TiTa4VW4 (R-3m, no. 166) by r2SCAN meta-GGA (remark: the magnetic order is undecided) => net magnetization 0.00 Bohr magnetons per atom
ZnGa2GeP4 (P-42m, no. 111) by r2SCAN meta-GGA => net magnetization 0.00 Bohr magnetons per atom
Ta2Fe (I4/mcm, no. 140) by DFT (PBEsol) => net magnetization 0.00 Bohr magnetons per atom
PbHf2O6 (Pbcn, no. 60) by r2SCAN meta-GGA => net magnetization 0.00 Bohr magnetons per atom
DyB2C (P42/mbc, no. 135) by r2SCAN meta-GGA (remark: 4f moments left out) => net magnetization 0.00 Bohr magnetons per atom
Hf5ZnB8 (Pmma, no. 51) by r2SCAN meta-GGA => net magnetization 0.00 Bohr magnetons per atom
Ta6AlC6O2 (P-4m2, no. 115) by r2SCAN meta-GGA => net magnetization 0.00 Bohr magnetons per atom
La3Ti4O12 (R32, no. 155) by r2SCAN meta-GGA (remark: the magnetic order is undecided) => net magnetization 0.00 Bohr magnetons per atom
Y4HfN5 (I4/m, no. 87) by r2SCAN meta-GGA => net magnetization 0.00 Bohr magnetons per atom
NdMg2Si2 (P4/mmm, no. 123) by r2SCAN meta-GGA (remark: 4f moments left out) => net magnetization 0.00 Bohr magnetons per atom
YZrTe2 (P-3m1) by r²SCAN+rVV10 => net magnetization 0.00 Bohr magnetons per atom
LiTa4N3 (R-3m, no. 166) by r2SCAN meta-GGA => net magnetization 0.00 Bohr magnetons per atom